At the r²SCAN level, Hf2WGa2 (P4/mbm) shows a 11 component of the elastic stiffness tensor in Voigt notation of 279 GPa, a 12 component of the elastic stiffness tensor in Voigt notation of 141 GPa, a 13 component of the elastic stiffness tensor in Voigt notation of 103 GPa, a 33 component of the elastic stiffness tensor in Voigt notation of 247 GPa, a 44 component of the elastic stiffness tensor in Voigt notation of 130 GPa and a 66 component of the elastic stiffness tensor in Voigt notation of 109 GPa.
According to r²SCAN, La$_{2}$TiS$_{5}$ (Pnma) has a 11 component of the elastic stiffness tensor in Voigt notation of 132 GPa, a 12 component of the elastic stiffness tensor in Voigt notation of 66.5 GPa, a 13 component of the elastic stiffness tensor in Voigt notation of 55.6 GPa, a 22 component of the elastic stiffness tensor in Voigt notation of 158 GPa, a 23 component of the elastic stiffness tensor in Voigt notation of 67.8 GPa and a 33 component of the elastic stiffness tensor in Voigt notation of 125 GPa.
At the r²SCAN level, Zr$_{2}$PtGa$_{2}$ (P4/mbm) shows a 11 component of the elastic stiffness tensor in Voigt notation of 222 GPa, a 12 component of the elastic stiffness tensor in Voigt notation of 160 GPa, a 13 component of the elastic stiffness tensor in Voigt notation of 93.2 GPa, a 33 component of the elastic stiffness tensor in Voigt notation of 231 GPa, a 44 component of the elastic stiffness tensor in Voigt notation of 107 GPa and a 66 component of the elastic stiffness tensor in Voigt notation of 97.6 GPa.
According to r2SCAN+rVV10, SrLa$_{3}$Te$_{4}$ (Cmmm) has a 44 component of the elastic stiffness tensor in Voigt notation of 14.2 GPa, a 55 component of the elastic stiffness tensor in Voigt notation of 63.9 GPa and a 66 component of the elastic stiffness tensor in Voigt notation of 14.3 GPa.
At the r²SCAN level, Pd$_{13}$B$_{2}$ (P$\bar{1}$) shows a 44 component of the elastic stiffness tensor in Voigt notation of 44.0 GPa, a 55 component of the elastic stiffness tensor in Voigt notation of 43.3 GPa, a 66 component of the elastic stiffness tensor in Voigt notation of 43.0 GPa, a 14 component of the elastic stiffness tensor in Voigt notation of -10.3 GPa, a 15 component of the elastic stiffness tensor in Voigt notation of 3.5 GPa and a 16 component of the elastic stiffness tensor in Voigt notation of 16.1 GPa.
According to r²SCAN, Ni$_{8}$SiB$_{2}$ (C2/m) has a 11 component of the elastic stiffness tensor in Voigt notation of 367 GPa, a 12 component of the elastic stiffness tensor in Voigt notation of 162 GPa, a 13 component of the elastic stiffness tensor in Voigt notation of 183 GPa, a 22 component of the elastic stiffness tensor in Voigt notation of 409 GPa, a 23 component of the elastic stiffness tensor in Voigt notation of 166 GPa and a 33 component of the elastic stiffness tensor in Voigt notation of 351 GPa.
At the r²SCAN level, V$_{4}$GaSiC$_{2}$ (P$\bar{6}$m2) shows a 11 component of the elastic stiffness tensor in Voigt notation of 341 GPa, a 12 component of the elastic stiffness tensor in Voigt notation of 98.9 GPa, a 13 component of the elastic stiffness tensor in Voigt notation of 152 GPa, a 33 component of the elastic stiffness tensor in Voigt notation of 341 GPa and a 44 component of the elastic stiffness tensor in Voigt notation of 174 GPa.
According to r2SCAN+rVV10, C3HClS3 (P21/c) has a 11 component of the elastic stiffness tensor in Voigt notation of 15.6 GPa, a 12 component of the elastic stiffness tensor in Voigt notation of 8.8 GPa, a 13 component of the elastic stiffness tensor in Voigt notation of 8.1 GPa, a 22 component of the elastic stiffness tensor in Voigt notation of 20.0 GPa, a 23 component of the elastic stiffness tensor in Voigt notation of 8.3 GPa and a 33 component of the elastic stiffness tensor in Voigt notation of 25.5 GPa.
According to r2SCAN+U, MnSc2VO6 (P1) has a 11 component of the elastic stiffness tensor in Voigt notation of 310 GPa, a 12 component of the elastic stiffness tensor in Voigt notation of 154 GPa, a 13 component of the elastic stiffness tensor in Voigt notation of 109 GPa, a 22 component of the elastic stiffness tensor in Voigt notation of 282 GPa, a 23 component of the elastic stiffness tensor in Voigt notation of 106 GPa and a 33 component of the elastic stiffness tensor in Voigt notation of 242 GPa.
At the r²SCAN level, Y2Pd9Sn (P4/mmm) shows a 11 component of the elastic stiffness tensor in Voigt notation of 204 GPa, a 12 component of the elastic stiffness tensor in Voigt notation of 113 GPa, a 13 component of the elastic stiffness tensor in Voigt notation of 120 GPa, a 33 component of the elastic stiffness tensor in Voigt notation of 201 GPa, a 44 component of the elastic stiffness tensor in Voigt notation of 75.0 GPa and a 66 component of the elastic stiffness tensor in Voigt notation of 65.6 GPa.
According to r²SCAN, Ca$_{2}$Ag$_{3}$Al (P6$_{3}$/mmc) has a 11 component of the elastic stiffness tensor in Voigt notation of 110 GPa, a 12 component of the elastic stiffness tensor in Voigt notation of 41.9 GPa, a 13 component of the elastic stiffness tensor in Voigt notation of 38.5 GPa, a 33 component of the elastic stiffness tensor in Voigt notation of 107 GPa and a 44 component of the elastic stiffness tensor in Voigt notation of 25.5 GPa.
According to r²SCAN, Y$_{2}$RuSn (P4/mmm) has a 11 component of the elastic stiffness tensor in Voigt notation of 161 GPa, a 12 component of the elastic stiffness tensor in Voigt notation of 30.3 GPa, a 13 component of the elastic stiffness tensor in Voigt notation of 63.1 GPa, a 33 component of the elastic stiffness tensor in Voigt notation of 94.4 GPa, a 44 component of the elastic stiffness tensor in Voigt notation of 33.0 GPa and a 66 component of the elastic stiffness tensor in Voigt notation of 20.0 GPa.
At the r2SCAN+rVV10 level, Cs$_{2}$KPaSe$_{4}$ (P2/m) shows a 46 component of the elastic stiffness tensor in Voigt notation of 4.9 GPa.
At the r²SCAN level, Y$_{2}$PdAs$_{2}$ (P6$_{3}$mc) shows a 11 component of the elastic stiffness tensor in Voigt notation of 173 GPa, a 12 component of the elastic stiffness tensor in Voigt notation of 90.2 GPa, a 13 component of the elastic stiffness tensor in Voigt notation of 63.8 GPa, a 33 component of the elastic stiffness tensor in Voigt notation of 104 GPa and a 44 component of the elastic stiffness tensor in Voigt notation of 53.4 GPa.
According to r²SCAN, stoiberite (Cu$_{5}$V$_{2}$O$_{10}$) has a 46 component of the elastic stiffness tensor in Voigt notation of 1.4 GPa.
According to r²SCAN, ordered ScRu$_{2}$Ga$_{0.5}$Al$_{0.5}$ (P4/mmm) has a 11 component of the elastic stiffness tensor in Voigt notation of 281 GPa, a 12 component of the elastic stiffness tensor in Voigt notation of 128 GPa, a 13 component of the elastic stiffness tensor in Voigt notation of 134 GPa, a 33 component of the elastic stiffness tensor in Voigt notation of 275 GPa, a 44 component of the elastic stiffness tensor in Voigt notation of 76.4 GPa and a 66 component of the elastic stiffness tensor in Voigt notation of 69.9 GPa.
According to r2SCAN+rVV10, BaMnSe$_{3}$ (C2/c) has a 11 component of the elastic stiffness tensor in Voigt notation of 75.4 GPa, a 12 component of the elastic stiffness tensor in Voigt notation of 28.9 GPa, a 13 component of the elastic stiffness tensor in Voigt notation of 24.1 GPa, a 22 component of the elastic stiffness tensor in Voigt notation of 76.1 GPa, a 23 component of the elastic stiffness tensor in Voigt notation of 26.9 GPa and a 33 component of the elastic stiffness tensor in Voigt notation of 89.7 GPa.
At the r2SCAN+U level, Ce2Ta2O7Cl2 (C2/m) shows a 44 component of the elastic stiffness tensor in Voigt notation of 56.6 GPa, a 55 component of the elastic stiffness tensor in Voigt notation of 42.5 GPa, a 66 component of the elastic stiffness tensor in Voigt notation of 67.3 GPa, a 15 component of the elastic stiffness tensor in Voigt notation of -21.5 GPa, a 25 component of the elastic stiffness tensor in Voigt notation of -1.5 GPa and a 35 component of the elastic stiffness tensor in Voigt notation of -20.3 GPa.
According to r²SCAN, Sr2Ni2Sn2N (C2/m) has a 44 component of the elastic stiffness tensor in Voigt notation of 35.4 GPa, a 55 component of the elastic stiffness tensor in Voigt notation of 25.3 GPa, a 66 component of the elastic stiffness tensor in Voigt notation of 35.2 GPa, a 15 component of the elastic stiffness tensor in Voigt notation of -19.2 GPa, a 25 component of the elastic stiffness tensor in Voigt notation of 3.9 GPa and a 35 component of the elastic stiffness tensor in Voigt notation of -5.3 GPa.
According to r2SCAN+rVV10, Zn$_{4}$MnTe$_{5}$ (I$\bar{4}$) has a 16 component of the elastic stiffness tensor in Voigt notation of 7.2 GPa.
At the r²SCAN level, Ag$_{2}$MgZr$_{2}$F$_{14}$ (C2/m) shows a 46 component of the elastic stiffness tensor in Voigt notation of 7.6 GPa.
At the r²SCAN level, Ta$_{2}$Pt$_{3}$Zn (P4/mmm) shows a 11 component of the elastic stiffness tensor in Voigt notation of 424 GPa, a 12 component of the elastic stiffness tensor in Voigt notation of 117 GPa, a 13 component of the elastic stiffness tensor in Voigt notation of 175 GPa, a 33 component of the elastic stiffness tensor in Voigt notation of 340 GPa, a 44 component of the elastic stiffness tensor in Voigt notation of 131 GPa and a 66 component of the elastic stiffness tensor in Voigt notation of 62.8 GPa.
At the r²SCAN level, Ag$_{4}$Au$_{3}$ (Immm) shows a 11 component of the elastic stiffness tensor in Voigt notation of 173 GPa, a 12 component of the elastic stiffness tensor in Voigt notation of 111 GPa, a 13 component of the elastic stiffness tensor in Voigt notation of 87.1 GPa, a 22 component of the elastic stiffness tensor in Voigt notation of 149 GPa, a 23 component of the elastic stiffness tensor in Voigt notation of 111 GPa and a 33 component of the elastic stiffness tensor in Voigt notation of 175 GPa.
According to r²SCAN, V$_{2}$NiSi (P4/mmm) (remark: elastically unstable) has a 11 component of the elastic stiffness tensor in Voigt notation of 191 GPa, a 12 component of the elastic stiffness tensor in Voigt notation of 217 GPa, a 13 component of the elastic stiffness tensor in Voigt notation of 130 GPa, a 33 component of the elastic stiffness tensor in Voigt notation of 317 GPa, a 44 component of the elastic stiffness tensor in Voigt notation of 128 GPa and a 66 component of the elastic stiffness tensor in Voigt notation of 120 GPa.